Calculated properties

crystal & space group & case & method & formation energy [eV/atom] \\
\hline
SbSiSe$_{4}$ & P-1 & no spin & r2SCAN+rVV10 & -0.3 \\
Li2Ni5MnO8 & P4122 & - & r2SCAN+U & -1.6 \\
MnGaB & Pmmm & - & r²SCAN & -0.2 \\
Nb$_{8}$V$_{3}$N$_{12}$ & P-31m & - & r²SCAN & -1.3 \\
CoRuWTe$_{6}$ & P6$_{3}$mc & - & r2SCAN+rVV10 & -0.1 \\
Cu$_{3}$MnO$_{4}$ & C2/m & - & r2SCAN+U & -1.1 \\
Hg$_{5}$GaP$_{2}$O & P-1 & - & r2SCAN+rVV10 & -0.4 \\
TaCoAs$_{2}$ & Pnma & - & GGA-PBEsol & -0.3 \\
Ge2S5 & Cm & no spin & r2SCAN+rVV10 & -0.2 \\
Ta$_{2}$MoFe$_{6}$ & P6$_{3}$mc & - & r²SCAN & 0.0 \\
W4Zn3 & R-3m & - & r²SCAN & 0.2 \\
MgNb$_{2}$RuSe$_{6}$ & P2/m & - & r2SCAN+rVV10 & -0.9 \\